[r2SCAN] Na2BeB2O5 (#15): mean Bader basin volume (Na) = 8.3 Å³, mean Bader basin volume (Be) = 1.4 Å³, mean Bader basin volume (B) = 1.6 Å³, mean Bader basin volume (O) = 16.3 Å³
[r2SCAN] Li2MgSnS4 (#82): mean Bader basin volume (Li) = 3.7 Å³, mean Bader basin volume (Mg) = 6.4 Å³, mean Bader basin volume (Sn) = 18.5 Å³, mean Bader basin volume (S) = 36.5 Å³
[r²SCAN+rVV10] Ba2ZnSe3 (Pnma): mean Bader basin volume (Ba) = 27.3 Å³, mean Bader basin volume (Zn) = 14.7 Å³, mean Bader basin volume (Se) = 35.9 Å³
[r2SCAN] AgScS2 (#12): mean Bader basin volume (Ag) = 22.1 Å³, mean Bader basin volume (Sc) = 10.0 Å³, mean Bader basin volume (S) = 26.2 Å³